{"compound": "Cr2GaC MAX phase", "space_group": "P63/mmc", "system": "(11-20) surface plane, 7.1 Å film", "method": "PBE", "remark": "doubtful", "WF [eV]": 4.00}
{"compound": "cubic Rb2S", "system": "(1 1 1) surface plane, 18.1 Å film", "method": "r2SCAN+D3(BJ)", "ionization energy [eV]": 3.01}
{"compound": "Mg2CdZnS3O", "space_group": "Pm", "method": "PBEsol", "hole effective mass (harmonic mean over directions) [m_e]": 0.626, "G_Hill [GPa]": 21.26, "Hill Young's modulus EH [GPa]": 58.13, "maximum zone-centre phonon frequency ω_max of the modelled cell [cm^-1]": 545.3, "excess enthalpy over a mechanical mixture of Pm Mg2CdZnO4 and Pm Mg2CdZnS4 [meV per atom]": 20.71, "Hill-averaged Poisson ratio": 0.367}
{"compound": "Ag2ZnSiSO3", "space_group": "Pc", "method": "r2SCAN", "volume [Å3/atom]": 14.6}
{"compound": "ordered LiTa0.5Nb0.5O3", "space_group": "R-3", "system": "(11-20) surface plane, 7.8 Å film", "method": "HSE06@PBE", "remark": "doubtful: the cell's symmetry or starting geometry may have kept it from a lower structure", "electron affinity [eV]": 3.51}
{"compound": "α-CuInSe2", "system": "Hg replacing In, 1 in 8", "method": "LDA", "remark": "doubtful: it includes the strain energy of another functional's geometry", "energy of substitution [eV]": 0.91}
{"compound": "MoSeTe", "space_group": "P-3m1", "system": "sheet, 2 layers", "method": "HSE06@PBE", "theoretical min. direct gap [eV]": 1.925}
{"compound": "SnSi2Ge3", "space_group": "P3m1", "method": "r2SCAN", "remark": "doubtful: it includes the strain energy of another functional's geometry", "heat of formation [eV atom⁻¹]": 0.08}
{"compound": "ordered AlP0.25As0.25Sb0.5", "space_group": "P1", "system": "neutral Sb antisite on the P site, 32-atom cell", "method": "PBEsol", "remark": "doubtful", "theoretical widest band gap in the vicinity of the Fermi level [eV]": 0.588}
{"compound": "CuAl2-type Zr2Fe", "system": "(1 0 1) surface plane, 8.3 Å film", "method": "LDA", "WF [eV]": 3.90}
{"compound": "Al4GeO8", "space_group": "C2/m", "system": "(0 0 1) surface plane, 22.8 Å film", "method": "PBE", "ionization energy [eV]": 6.58}
{"compound": "Ru-Ni-Al compound RuNiAl2", "system": "(110) film, about 10 Å thick, with Cu for the outermost Al", "method": "PBE", "magnetic moment per atom [μ_B/atom]": 0.00}
{"compound": "hafnium zinc nitride Hf3ZnN", "space_group": "Cmcm", "method": "PBE", "density of electronic states g(E) within roughly 0.4 eV on either side of the Fermi level [states/eV per atom]": 0.595}
{"compound": "In2Al2S5O", "space_group": "C2", "system": "(1 0 0) surface plane, 18.1 Å film", "method": "PBE", "electron affinity [eV]": 4.86}
{"compound": "beta-GaS", "system": "Sn replacing Ga, under +1% of biaxial strain in the (0001) plane, 1 in 16", "method": "PBE+D3(BJ)", "cell parameter a [Å]": 3.642, "c [Å]": 15.48, "avg. dopant–NN distance (4 neighbors) [Å]": 2.588, "relative change in volume per atom [%]": 0.555}
{"compound": "yttrium scandium tantalum oxide YScTa2O8", "space_group": "P2", "system": "neutral vacant O site (next to 2 Ta and 1 Y), 24-atom cell", "method": "r2SCAN", "theoretical widest band gap in the vicinity of the Fermi level [eV]": 2.675, "theoretical HOMO-LUMO gap [eV]": 1.486}